Compound, Space group, Theory, Result
CrNi2B4, Immm, r²SCAN, crystal density 6.43 g/cc; signed distance to the hull of all other phases (positive above) 11 meV/atom; atomisation energy per atom 5.66 eV/atom; total DOS at the Fermi energy 0.33 per eV per atom
ScCoTe, Pnma, r²SCAN, crystal density 7.27 g/cc; atomisation energy per atom 4.24 eV/atom; total DOS at the Fermi energy 0.267 per eV per atom
AuInS2, P63/mmc, r²SCAN, crystal density 6.55 g/cc; signed distance to the hull of all other phases (positive above) -11 meV/atom; atomisation energy per atom 3.47 eV/atom
CuCs4Cl5, Amm2, r²SCAN+rVV10, crystal density 4.04 g/cc; signed distance to the hull of all other phases (positive above) 32 meV/atom; atomisation energy per atom 3.36 eV/atom